Computed values

Ti3CrNiH5 (Imm2); DFT (r2SCAN); maximum local magnetic moment 2.40 μB; μ_0M_s 0.00 T; absolute DOS spin polarization at E$_{F}$ 0.0 %; energy by which FM order is favored over the best competing order -50 meV per magnetic atom